Computed values

| Compound | Case | Theory | Remark | Shortest Cl–Pt_surf bond distance [angstrom] | Maximum Cl–Pt bond distance to the substrate [angstrom] | Δz above the uppermost heavy atom of the adsorbate-free surface [angstrom] |
|---|---|---|---|---|---|---|
| bare Pt(111) surface | Cl atom (bonded to 3 Pt of the surface) of the adsorbed product of the step HfCl4 → HfCl3* + Cl*, at a coverage of 0.94/nm² | r²SCAN+rVV10 | the program warned about the relaxation's electronic state; the product may have lower forms | 2.45 | 2.48 | 1.8 |